rev-vdW-DF2 gives BiBr3 in P21/c (-1% uniaxial strain along [010]) a longest distance from Bi to its first shell of neighbours of 2.896 Å and a mean transverse strain of 0.294 %.